Within DLPNO-CCSD(T)/CBS//B3LYP-D4 plus ωB97M-V/SMD solvation with no outer waters, the ligand substitution [Al(H$_2$O)$_6$]³⁺ + C$_2$H$_3$O$_3$⁻ → [Al(C$_2$H$_3$O$_3$)(H$_2$O)$_4$]²⁺ + 2 H$_2$O in water (ligand, in any protonation state: glycolate) (remark: the same calculation in ωB97M-V/SMD missed its lab check; the method's mean absolute error on like measurements is 9.5 log units) is found to have a log10 K$_{assoc}$ at T = 25 °C of 12.9.

Within r2SCAN with semicore states, a Zn atom (bonded to 4 O at 1.93 to 2.01 Å) in amorphous indium zinc oxide with an atomic In:Zn ratio of 2:1 (pristine, quenched model 1) (remark: such values missed their lab check; a learned potential made the glass; the sign means little, as η is near 1) is found to have a C_Q(⁶⁷Zn) of -18.9 MHz.